DFT results

When Co2NiCu (P21/m, No. 11) is calculated with vdW-DF-cx, the N(E) within ~0.2 eV of EF is 1.043 states/eV per atom, the spin polarisation in the vicinity of the Fermi level is -67.26 % and the highest spin magnetic moment among all atomic sites is 1.553 Bohr magnetons.